Computed values

Crystal	Symmetry	System	Functional	Remark	Mean biaxial stress (tension positive) [GPa]
HfTa2Nb2N5	I4mm	+0.75% biaxial strain in the (001) plane	PBE	-	5.341
In2Ga2AlSb5	Imm2	+3% isotropic strain within the (001) plane	PBE+D3(BJ)	-	1.847
WMoSTe3	Imm2	-2% isotropic strain within the (010) plane	rev-vdW-DF2	-	-3.641
SrHfBi2Sb4	P4/mmm	+2% isotropic strain within the (001) plane	PBEsol	-	0.852
W2MoO9	Cmmm	+3.6% (001) biaxial strain, out-of-plane dimension fixed	PBEsol	-	14.40
AuCuSn8	C222	-1% isotropic strain within the (001) plane	PBE	doubtful	-1.067
WMoO6	P4mm	+2.4% (001) biaxial strain, out-of-plane dimension fixed	PBE	-	10.35
Hf2CSi	R-3m	-2% isotropic strain within the (0001) plane	PBE	-	-5.219
M-type lutetium orthotantalate	-	-1.5% isotropic strain within the (010) plane	PBE	-	-5.933
Sr2HfTiO6	Amm2	-3% isotropic strain within the (001) plane	PBE	-	-10.14
Hf4SSe7	P3m1	+1% isotropic strain within the (0001) plane	optB88-vdW	-	1.377
PtAgCuAl	Pmmm	-1% biaxial strain in the (001) plane	PBEsol	doubtful	-2.794